Ba2MnPd2 (space group P-3m1)
functional: r2SCAN+rVV10
crystal density: 5.55 g/cm³
energy relative to the most stable decomposition products: 53 meV atom⁻¹
energy of cohesion: 3.78 eV per atom
DOS at the Fermi level: 0.38 per eV per atom

LiBa4BiTe3 (space group Pbcm)
functional: HSE06
theoretical minimum direct band gap: 1.64 eV
theoretical electronic band gap Eg with SOC included: 1.18 eV

ordered Hg0.5Cd0.5In2Se4 (space group F-43m)
functional: r2SCAN+rVV10
crystal density: 6.30 g/cm³
energy relative to the most stable decomposition products: 5 meV atom⁻¹
energy of cohesion: 3.09 eV per atom

Mg4Ag3Tl (space group P4/mmm)
functional: r²SCAN
net spin moment: 0.00 Bohr magnetons per atom

Cs2LiScCl6 (space group Fm-3m)
functional: r2SCAN+rVV10
E_f: -2.47 eV per atom

LaPtGe (space group I41md)
functional: GGA-PBEsol
net spin moment: 0.00 Bohr magnetons per atom

Na2Ti4O9 (space group P-3c1)
functional: r2SCAN+rVV10
E_f: -3.12 eV per atom

CuCdBeAlTe4 (space group I-4), interstitial H
functional: the study of a defect in HSE06 (with r2SCAN+rVV10's lattice and size correction)
HSE06 donor charge transition level below the conduction band minimum: 1.71 eV
defect acceptor charge transition level (CTL) relative to EV from the HSE06 hybrid functional: 0.83 eV
distance of the deepest charge transition level from the closer band edge, calculated with HSE06: 0.83 eV
HSE06 formation energy of H_i⁺ at the VBM (H2 gas reference): 1.22 eV